r2SCAN gives vacancy-mediated migration of Rh in tungsten (Im-3m) (on W's site, paired with a vacancy of W) a net Bader charge of the Rh atom in the transition state of -0.91 e, a μ(Rh) at the transition state of 0 μ_B, a relaxation volume at the saddle point of -6.7 Å³ and a shortest Rh–W separation in the transition-state geometry of 2.63 Å.

PBEsol predicts that H in an interstitial site at an edge ⟨a⟩ dislocation on the prismatic plane of zirconium (P6<sub>3</sub>/mmc) (Burgers vector 1/3⟨11-20⟩, line along [0001], glide plane (1-100), one defect per 10.2 Å of line) has a nearest-neighbor distance of H at the dislocation core of 2.03 Å, a Löwdin Q(H), core site of -0.16 e, a core-centre distance of the minimum-energy site of 3.6 Å and a ΔV/V (Voronoi) of its most favorable site in the clean core of 4.2 %.

rev-vdW-DF2 gives the reaction Ir(C2H4)2(Cp)* + O* → Ir(cyclo[CCHCHCHCH])(C2H4)2* + OH* on Ir(211) precovered with 7.7 O per nm² (1.82 nm² cell) (remark: this method missed its lab check on clean surfaces' barriers; the barrier may be too high, as the path starts above the reactants' lowest state) an E<sub>TS</sub> − E<sub>IS</sub>, with the reactants adsorbed separately as the initial state of 1.15 eV.

transition-state theory with Eckart tunneling on r2SCAN-D4//ωB97X-D3(BJ) gives gas-phase protolytic ligand exchange between SnCl<sub>4</sub> and CH<sub>3</sub>CH(CH<sub>3</sub>)OH forming Sn(CH<sub>3</sub>CH(CH<sub>3</sub>)O)Cl<sub>3</sub> and HCl (remark: the same calculation in ωB97M-V missed its lab check on rates) a common logarithm of the high-pressure limiting rate coefficient in cm³ molecule⁻¹ s⁻¹ at 100 °C of -18.8, a common logarithm of the high-pressure limiting rate coefficient in cm³ molecule⁻¹ s⁻¹ at 200 °C of -18.0, a common logarithm of the high-pressure limiting rate coefficient in cm³ molecule⁻¹ s⁻¹ at 300 °C of -17.5 and a common logarithm of the high-pressure limiting rate coefficient in cm³ molecule⁻¹ s⁻¹ at 400 °C of -17.1.

r2SCAN gives a complex of a Li-on-Zn substitution and an Al-on-Zn substitution in B4 zinc(II) oxide (charge 0, Cs symmetry, local vibrational mode: the 6th highest of 10, in a phonon gap) (remark: its lab check passed, but had no case like this) a harmonic frequency shift on replacing the defect's ⁷Li with ⁶Li of 3.1 cm^-1 and a harmonic isotopic shift on replacing ¹⁶O with ¹⁸O at a site 1.94 Å from the defect's Li of -3.6 cm^-1.

r2SCAN+rVV10 gives the reaction Ge-Se + HCl → Ge-Cl + H-Se of one molecule with one Ge-Se bond in GeSe (amorphous) (at one 2.48 Å bond picked for a low product, with the attacked Ge bonded to 2 Se and 2 Ge, and the leaving Se to 2 Ge at an angle of 86° to the bond, before the molecule comes) (remark: a learned potential made the glass) a Bader atomic charge Q of the attacked germanium centre of 0.43 e and a net atomic charge of the leaving Se from Bader analysis of -0.54 e.

HSE06 ΔSCF on r2SCAN+rVV10 geometries gives a surface Zr atom (bonded to 6 O, and to N of the adsorbate; 1.2 Å below the adsorbate-free surface's top heavy atom) beside the adsorbed product of the step O-H* + SiH(NMe2)3 → O-SiH(NMe2)2* + HNMe2 on hydroxyl-covered monoclinic ZrO<sub>2</sub>(-111) with a bridging OH density of 4.5 × 10¹⁴ cm⁻² (coverage 0.75 per nm²) (remark: its lab check passed, but had no case like this; the product may have lower forms; less sure for a transition metal in a compound) a ΔE<sub>B</sub>(Zr 3d5/2) relative to the substrate line of 0.32 eV.

binary-encounter-Bethe (BEB) theory on G0W0 levels//ωB97X-D3(BJ) predicts that gaseous SbH2Br (name: bromodihydridoantimony) (remark: not checked against measurements) has a total electron ionization cross section at 70 eV of 10.0 Å², a total electron ionization cross section at 100 eV of 9.16 Å², a total electron ionization cross section at 200 eV of 6.63 Å², a total electron ionization cross section at 500 eV of 3.62 Å² and a total electron ionization cross section at 1000 eV of 2.13 Å².

r2SCAN-D4/SMD//B3LYP-D4 gives the aqueous cleavage of the Si-Ge bond of Si(GeH3)(OH)F-GeH3 (a cluster model of SiGe) by F⁻ (3 further explicit waters, etchant at 1 mol/L, associative path) (remark: this method missed its lab check; ωB97M-V's barriers for Ge and SiGe are far above those from measured etch rates) a largest free energy barrier at 25 °C measured from the reactants or any preceding minimum of 23.6 kJ mol⁻¹ and a log₁₀(k<sub>TST</sub>/s⁻¹) per bond (25 °C, [etchant] = 1 M) of 8.7.

ωB97M-V/SMD//B3LYP-D4 with no outer waters predicts that [WF<sub>3</sub>(OH)<sub>2</sub>(H<sub>2</sub>O)]- (solvent: water) (octahedral, triplet) (remark: a species may have a lower form) has a highest occupied orbital eigenvalue ε<sub>H</sub> of -7.034 eV, an E<sub>LUMO</sub> (possibly a diffuse state) of 0.762 eV, a continuum solvation energy of -394.4 kJ mol⁻¹ and a dipole moment relative to the centre of mass of 14.76 D.

r2SCAN with a full core hole gives an O atom (neighbours Ga at 1.91 Å (which has 4 O), Zn at 1.92 Å (4 O), Zn at 1.97 Å (3 O), Zn at 2.06 Å (3 O); 2.77 Å from the defect) at an O vacancy (charge 0; the missing O was bonded to 4 Zn; nearest metals Zn at 1.6 Å, Zn at 1.7 Å, Zn at 1.7 Å, Zn at 1.9 Å and Zn at 3.7 Å) in amorphous Ga-Zn oxide (Ga:Zn = 1:5) (1 eV broadening, energy scale calibrated to ZnO's measured peak) (remark: not checked against measurements; a learned potential made the glass) an O K-edge XAS peak cross-section (1st of 2 peaks) of 1.19 Mb and an O K-edge absorption cross section at the 2nd of 2 peaks of 0.50 Mb.

transition-state theory on rev-vdW-DF2//r2SCAN+rVV10 gives the ligand transfer F* + SOCl2 → Cl* + SOFCl, which hands Cl to a top Mg atom (originally bonded to 5 F) on MgF2(110) (1.58 nm² cell) (remark: r2SCAN+rVV10 missed its lab check on barriers; a lower path may exist; the products lie above the transition state) a log10 of the gas-surface reaction rate per open site in s⁻¹ at 1 Torr and 150 °C, gas phase as the initial state of -1.9, a log10 of the gas-surface reaction rate per open site in s⁻¹ at 1 Torr and 250 °C, gas phase as the initial state of -1.4, a log10 of the gas-surface reaction rate per open site in s⁻¹ at 1 Torr and 350 °C, gas phase as the initial state of -1.0, a log10 of the first-order rate constant in s⁻¹ for reaction of the adsorbed reactant at 150 °C of 0.2, a log10 of the first-order rate constant in s⁻¹ for reaction of the adsorbed reactant at 250 °C of 2.6 and a log10 of the first-order rate constant in s⁻¹ for reaction of the adsorbed reactant at 350 °C of 4.3.